r2SCAN on r2SCAN+rVV10 geometries predicts that a vacuum-separated ZrO2 (101) slab containing 6 cation planes and constructed from the tetragonal structure (space group P42/nmc) (indexed on a 3.6 × 3.6 × 5.2 Å cell, with 2 H2O taken up on each face, doped with 1 La for Zr and 1 interstitial H per 45 Å² cell, dopants in the second cation layer) (remark: not checked against measurements) has an energy to dissolve hexagonal La2O3 along with H2O in the host and precipitate monoclinic ZrO2 of -0.335 eV per La.